Simulation summary

[HSE] wurtzite BeO in P63mc, interstitial Pd: Pd–Be nearest-neighbour bond length for charge -4 = 1.97 Å